cubic MgTiRuIr [F-43m], (111) in-plane biaxial strain of +2%; r2SCAN meta-GGA; cell parameter a 6.198 Å; crystallographic density Dx 10.20 g/cm3; mean nearest-neighbour distance 2.612 Å; minimum first-shell coordination distance d_min of Ti 2.600 Å; longest Ti–neighbour distance in the first coordination sphere 2.711 Å; lattice strain Δd/d0 of the (111) planes -1.627 %
tetragonal silica [I-42d], uniaxially strained by +2% along [110]; r2SCAN meta-GGA; cell parameter a 5.006 Å; c lattice constant 7.285 Å; crystallographic density Dx 2.186 g/cm3; mean nearest-neighbour distance 1.612 Å; minimum first-shell coordination distance d_min of Si 1.612 Å; longest Si–neighbour distance in the first coordination sphere 1.612 Å; vs observed: unstrained SiO2 (phase not stated): density = 2.65 g/cm³ (crystalline); unstrained SiO2 (β-cristobalite, I-42d): a = 5.07, c = 7.17 Å
monoclinic InAlSe2 [C2/c]; DFT (PBEsol); cell parameter a 10.10 Å; unit cell dimension b 8.109 Å; c lattice constant 6.174 Å; crystallographic density Dx 4.947 g/cm3; mean nearest-neighbour distance 2.589 Å; cell angle beta (conventional cell) 127.3 deg
orthorhombic Re5Ga [Cmmm], (100) in-plane biaxial strain of +3%; r2SCAN meta-GGA; cell parameter a 3.846 Å; unit cell dimension b 11.36 Å; c lattice constant 4.126 Å; crystallographic density Dx 18.43 g/cm3; mean nearest-neighbour distance 2.665 Å; minimum first-shell coordination distance d_min of Re 2.575 Å